Calculations on an In atom (bonded to 6 O; 3.42 Å from the defect) at an O vacancy (charge 0; the missing O was bonded to 1 In, 1 Ga and 1 Zn; nearest metals Ga at 1.5 Å, Zn at 1.8 Å, In at 1.8 Å, In at 3.4 Å and Zn at 3.4 Å) in a-InGaZnO4 obtained at a quenching rate of 3 K ps⁻¹ with LAK on r²SCAN geometries (remark: such values missed their lab check, which had only other elements; a learned potential made the glass) yield a quadrupole coupling C_Q of ¹¹⁵In of 341 MHz.